[HSE06] wurtzite ZnO in P6₃mc, #186, Ag_Zn–N_O, charge 0, spin 1, about C1 symmetry, nucleus: Zn with 3 O at 1.95 to 1.98 Å and 1 N at 1.98 Å, 1.98 Å from the atom with the most spin (remark: the ground state is unsure; the isotropic part lacks core polarization): principal ⁶⁷Zn hyperfine value (smallest in size) = -6.63 MHz, principal ⁶⁷Zn hyperfine value (middle in size) = -12.2 MHz, principal ⁶⁷Zn hyperfine value (largest in size) = -13.8 MHz